## cubic perovskite PbSnO3 in Pm-3m
GLLB-SC results
electron effective mass: 0.30 m₀

## In3Sb2As in P3m1, +2.25% shear strain between [0001] and [11-20]
RPBE results
strain energy: 1.012 meV atom⁻¹
tangential stress: 0.400 GPa